compound & space group & system & functional & result \\
\hline
GaRh$_{2}$CaSi & P4/nmm & - & r2SCAN+SOC & density of states within about 0.2 eV of the Fermi level 0.332 states/eV per atom \\
NiCo(11-20) & P-6m2 & 4.9 Å film & LDA & density of states within about 0.2 eV of the Fermi level 1.568 states/eV per atom; spin polarisation near the Fermi level -74.93 %; largest spin moment on one atom 1.851 μB \\